First-principles data

Zr3Tl2N2 [R-3m, #166] / DFT-r2SCAN / mass density: 9.69 g/cc / E_hull (compound itself excluded from the hull): 123 meV per atom / atomization energy per atom: 5.47 eV/atom / electronic DOS g(EF): 0.60 per eV per atom